When monoclinic RbUO3Cl (P21/m, no. 11) (+1% axial strain in the [100] direction) is calculated with r²SCAN+SOC, the energy relative to the unstrained cell is 0.291 meV/atom and the uniaxial stress, positive in tension is 0.432 GPa.